Simulation summary

crystal  symmetry  method  result
AgZn$_2$Al$_6$  C2/c, no. 15  r²SCAN  imaginary part of the interband dielectric function at 0.5 eV 277; imaginary part of the interband dielectric function at 0.75 eV 158; imaginary part of the interband dielectric function at 1 eV 106; imaginary part of the interband dielectric function at 1.25 eV 75; imaginary part of the interband dielectric function at 1.5 eV 50; imaginary part of the interband dielectric function at 2 eV 23
Pd$_2$SbTe$_2$  P6$_3$/mmc, no. 194  r²SCAN+rVV10  spectral width of the hyperbolic regime 0.00 eV; absorptive part ε$_2$ of the interband dielectric function averaged from 800 to 2500 nm 51
CdB2O2(OH)4  C2/c  r²SCAN  conduction-band effective mass 0.52 m_0
Zr2Fe12P7  P-6  r²SCAN  avg. Bader vol. (Zr) 12.7 Å^3; avg. Bader vol. (Fe) 10.2 Å^3; avg. Bader vol. (P) 14.1 Å^3